optB88-vdW run on BaSrTiZrO6 (F-43m, No. 216), (001) biaxial strain, ε = -1.6% finished: calculated band gap = 2.43 eV
PBEsol run on ordered W0.5Mo0.5O3 (P4212, No. 90) finished: lattice parameter a = 5.212 Å, lattice constant c = 7.940 Å, D_calc = 5.786 g/cm3, ⟨dNN⟩ = 1.819 Å
PBE run on Ba2MgCl4I2 (I4/mmm), at 1 GPa finished: mean atomic volume = 37.4 Å³/atom
LDA run on CoFePt2Ni4 (Pmmm) finished: largest Co–ligand distance in the first coordination shell = 2.534 Å
LDA run on Cu, (001) biaxial strain, ε = +0.8% finished: D(E) averaged from about 0.2 eV below to about 0.2 eV above EF = 0.286 states/eV per atom, mean Fermi velocity ⟨vF⟩ = 11.30 10⁵ m/s, total energy per atom referenced to zero strain = 0.739 meV/atom, mean in-plane stress σ∥ (positive = tensile) = 1.108 GPa
PET-OMat-S (machine-learned potential) run on Ga5Sc3N8 (P3m1) finished: formation energy per atom = -0.90 eV atom⁻¹
SevenNet-l3i5 (machine-learned potential) run on PtIrGeSi (Pm) finished: lowest Γ-point phonon frequency excluding acoustic modes (imaginary reported as negative) = 35.27 1/cm
MACE-MPA-0+D3(BJ) (machine-learned potential) run on ordered W0.5Mo0.5Se2 (P-3m1, No. 164), uniaxial strain ∥ [11-20]: -1.5% finished: total energy per atom referenced to zero strain = 2.721 meV/atom, σ_uniaxial (tensile > 0) = -2.896 GPa